First-principles data

B3N (space group P-4m2) by r2SCAN meta-GGA -> E_form -0.4 eV per atom
α-CsSnI₃ by optB86b-vdW -> E_form -1.0 eV per atom